Calculated properties

| Crystal | Symmetry | System | Functional | Remark | Result | expt. |
|---|---|---|---|---|---|---|
| Y3Sc2In3N8 | Pm | Zr substitutional on Sc (ZrSc) (site 2 of 2), 1/4 substitution | DFT (PBEsol) | doubtful | net spin magnetization integrated over the cell 0.001 μB; largest atomic spin magnetic moment 0.000 μB | - |
| L12 TiPd3(111) surface | Pm-3m | 8.9 Å thick | DFT (PBE) | doubtful: it includes the strain energy of another functional's geometry | specific surface energy 1.60 J/m2 | - |
| InGa2AsSb2 | P3m1 | Pb substitutional on Ga (PbGa) (next to 3 As and 1 Sb), 1/8 substitution | DFT (PBEsol) | - | lattice constant a 4.378 angstrom; lattice parameter c 10.66 angstrom; mean distance between the dopant and its 4 nearest neighbours 2.854 angstrom; ΔV_atom/V_atom 3.143 % | - |
| AgAu(101) surface | P4/mmm | 11.7 Å thick | DFT (PBE) | - | WF 4.86 eV | - |
| TiCo2Be | Fm-3m | - | DFT (PBEsol) | doubtful | density of states within about 0.2 eV of the Fermi energy 0.171 states/eV per atom | - |
| tetragonal γ-lithium aluminate(001) surface | - | 9.4 Å thick | PBE+D3 | - | E_vac − E_CBM 2.56 eV | - |
| SnSi3O8 | C2/m | Ge substituting for Si (site 1 of 2), 1 in 9 | DFT (PBE) | - | lattice constant a 8.732 angstrom; unit-cell edge length b 5.740 angstrom; lattice parameter c 4.417 angstrom; mean distance between the dopant and its 6 nearest neighbours 1.904 angstrom; ΔV_atom/V_atom 1.675 % | - |
| marcasite-type iron diphosphide | - | neutral missing Fe atom (VFe), 24 atoms per supercell | DFT (r2SCAN) | - | avg. 1NN radial relaxation around the defect (+ outward, − inward) -0.047 angstrom; displacement d_max of the most displaced host atom 0.158 angstrom | - |
| tantalum | - | thin (001)-oriented layer, approximately 10 Å thick, with Au on the outermost Ta sites | optB86b-vdW | - | WF 5.18 eV | - |
| AlSb | P3m1 | neutral Al vacancy, under +0.8% of biaxial strain in the (0001) plane, 36-atom cell | DFT (PBEsol) | doubtful | net spin magnetization integrated over the cell 0.495 μB; largest atomic spin magnetic moment 0.034 μB | - |
| SrCd | Pm-3m | neutral N interstitial, 32-atom cell, Sr-rich | DFT (PBEsol) | - | defect formation energy -0.33 eV | - |
| TiGaSb(100) surface | Fdd2 | 3.9 Å thick | DFT (PBEsol) | - | density of states within about 0.2 eV of the Fermi energy 0.661 states/eV per atom | - |
| Co4CuSi7 | P-43m | - | MACE-MPA-0 (machine-learned potential) | - | atomic volume 13.0 Å^3/atom | - |
| MnFeNi(100) surface | I4mm | 3.6 Å thick | DFT (PBEsol) | - | nearest-neighbor distance averaged over all atoms 2.371 angstrom; slab thickness d between the centres of the outermost atoms 2.956 angstrom; separation of the closest pair of atoms 2.228 angstrom | - |
| herzenbergite (tin monosulfide) | - | 2D slab, 5-layer stack | DFT (LDA) | - | ionization potential (IP) 4.67 eV | SnS (Pnma): ionisation energy = 4.71 eV (single crystal, 300 K, XPS) |
| alpha-sodium aluminate | R-3m | - | DFT (LDA) | - | theoretical maximum gap around the Fermi energy 4.611 eV; theoretical ε(lowest unoccupied) − ε(highest occupied) 4.611 eV | - |
| trigonal indium sulfide | P-3m1 | 2D slab, 1-layer-thick film | vdW-DF-cx | - | theoretical band gap 1.03 eV | In2S3 (γ, P-3m1): optical gap = 1.88 eV (300 K, As-doped, absorption) |
| Zr3TiN4 | P4/mmm | neutral Ti vacancy, under +0.75% of biaxial strain in the (001) plane, 32-atom cell, from the pure elements | r2SCAN+SOC | doubtful: it includes the strain energy of another functional's geometry | defect formation energy 2.13 eV | - |
| LaScH4 | R-3m | - | DFT (PBE) | - | atomic volume 12.0 Å^3/atom | - |
| Ti3NbN4 | Cmmm | C substitutional on N (CN) (next to 1 Nb and 5 Ti), doped with 12.5% carbon | DFT (r2SCAN) | - | density of states within about 0.4 eV of the Fermi energy 0.386 states/eV per atom | - |
| GeSc2Te4 | - | 2D slab | DFT (PBEsol) | - | E_vac − E_CBM 4.55 eV | - |
| face-centered cubic silver | - | substitutional Si atom (SiAg), 1/27 substitution | SCC-DFTB (tight binding) | - | density of states within about 0.4 eV of the Fermi energy 0.315 states/eV per atom | - |
| chromium tribromide | R-3 | 2D slab, 2-layer stack | r2SCAN+rVV10 | - | ionization potential (IP) 6.91 eV | - |
| iron ditelluride | - | thin (010)-oriented layer, approximately 9 Å thick, with S on the outermost Te sites | DFT (PBE) | - | magnetic moment per atom 0.05 Bohr magnetons per atom | - |